First-principles data

formula & symmetry & case & functional & remark & result \\
\hline
CdF$_6$Pb & R$\bar{3}$, no. 148 & keeping the ZnPbF$_6$ lattice & HSE06+BSE & - & exciton binding energy (lowest direct state) 1.164 eV; refractive index at λ = 589 nm from the Bethe–Salpeter equation 1.734 \\
Bi$_2$Li$_3$Sc & P$\bar{3}$m1, no. 164 & keeping the Li$_3$TbBi$_2$ lattice & PET-OMat-S (machine-learned potential) & without LO-TO splitting & highest phonon wavenumber at q = 0 (without LO–TO splitting) 343 cm^-1 \\
AcKSe$_2$ & R$\bar{3}$m, no. 166 & (0001) biaxial strain, ε$_∥$ = -3%, ε$_⊥$ = 0 & HSE06 & - & computed band gap 3.13 eV \\
Co$_3$Fe$_2$Ge & P$\bar{3}$m1, no. 164 & - & HSE06 & - & D(E) averaged from about 0.2 eV below to about 0.2 eV above E$_F$ 0.115 states/eV per atom; spin polarization near the Fermi level 98.64 %; arithmetic mean of the Voigt and Reuss shear moduli 108.2 GPa; Hill-averaged Young's modulus 272.9 GPa; elastic constant C$_{11}$ 354.2 GPa; elastic constant C$_{12}$ 115.1 GPa \\
FeHf$_2$Pd$_9$ & P$\bar{3}$m1, no. 164 & - & MACE-MPA-0 (machine-learned potential) & not the ground state & average volume per atom 15.8 A^3/atom \\
LiHfNO & P-6m2 & - & PBEsol & doubtful: two programs disagree under PBEsol & elastic constant C$_{33}$ 506.5 GPa \\
CoMnSe$_4$Zn$_2$ & P$\bar{4}$2m, no. 111 & - & HSE06 & - & net magnetization 1.00 Bohr magnetons per atom \\
K2YSbTe4 & P2/m & - & PET-OMat-S (machine-learned potential) & without LO-TO splitting & highest phonon wavenumber at q = 0 (without LO–TO splitting) 166 cm^-1 \\